{"formula": "amorphous HfO2 with 6.7 OH per nm²", "case": "reaction [CH3O3S]* + HfCp(NMe2)3 → NMe2* + [CH3O3S]Hf(C5H5)(NMe2)2* (HfCp(NMe2)3 = (cyclopentadienyl)tris(dimethylamido)hafnium) at a full inhibitor layer of methanesulfonic acid (bound by MeSO3H + OH* → CH3SO3* + H2O; 4.2 per nm²), less one molecule per cell,, 1.19 nm² cell, gas at 10 Pa", "xc": "transition-state theory on r2SCAN+rVV10", "remark": "not checked against measurements; from a constrained structure, not a true saddle; one patch of a glass that a learned potential made; the product can fall back, so it assumes a further step that takes 1 s; the reference layer relaxed to a lower form; with estimated vibrations", "log10 of the net rate per site in s⁻¹, ignoring competing reactions (150 °C)": -18.2, "log10 of the net rate per site in s⁻¹, ignoring competing reactions (250 °C)": -16.3, "log10 of the net rate per site in s⁻¹, ignoring competing reactions (350 °C)": -16.6}
{"formula": "amorphous Si3N4, surface groups: 4.3 NH2/nm² + 4.3 NH/nm²", "case": "reaction N-H* + Ru(EtCp)2 → N-Ru(EtCp)* + EtCpH (Ru(EtCp)2 = bis(ethylcyclopentadienyl)ruthenium) at a full inhibitor layer of 1,2,4-triazole (bound by triazole + NH2* → C2H2N3* + NH3; 3.4 per nm²), 1.16 nm² supercell, gas pressure 10 Pa", "xc": "transition-state theory on rev-vdW-DF2//r2SCAN+rVV10", "remark": "not checked against measurements; its edge-sharing tetrahedra may be unusually reactive; one patch of a glass that a learned potential made; the slab has a lower form; with estimated vibrations", "log10 of the net rate per site in s⁻¹, ignoring competing reactions (150 °C)": -29.5, "log10 of the net rate per site in s⁻¹, ignoring competing reactions (250 °C)": -24.2, "log10 of the net rate per site in s⁻¹, ignoring competing reactions (350 °C)": -20.5}
{"formula": "methylated amorphous SiO2 (a model of SiOCH), with 2.8 Si-CH3 and 1.4 OH per nm²", "case": "reaction O-H* + Ru(dmpd)2 → O-Ru(dmpd)* + Hdmpd (Ru(dmpd)2 = bis(2,4-dimethylpentadienyl)ruthenium), 1.45 nm² cell, gas at 10 Pa", "xc": "transition-state theory on HSE06-D3(BJ)//r2SCAN+rVV10", "remark": "r2SCAN+rVV10 missed its lab check on sticking probabilities; one patch of a glass that a learned potential made; the saddle may be that of another motion; the slab may have a lower form", "log10 of the net rate per site in s⁻¹, ignoring competing reactions (150 °C)": -5.6, "log10 of the net rate per site in s⁻¹, ignoring competing reactions (250 °C)": -4.6, "log10 of the net rate per site in s⁻¹, ignoring competing reactions (350 °C)": -4.0, "log10 of the net rate per site in s⁻¹, ignoring competing reactions (450 °C)": -3.5}
{"formula": "clean (110) surface of tungsten", "case": "reaction HexSH → C6H13S* + H* (by S-H scission; HexSH = hexanethiol), 1.13 nm² supercell, gas pressure 10 Pa", "xc": "transition-state theory on optB88-vdW//r2SCAN+rVV10", "remark": "r2SCAN+rVV10 missed its lab check on sticking probabilities; an upper limit; no saddle was found", "log10 of the net rate per site in s⁻¹, ignoring competing reactions (150 °C)": 4.4, "log10 of the net rate per site in s⁻¹, ignoring competing reactions (250 °C)": 4.3, "log10 of the net rate per site in s⁻¹, ignoring competing reactions (350 °C)": 4.3, "log10 of the net rate per site in s⁻¹, ignoring competing reactions (450 °C)": 4.3}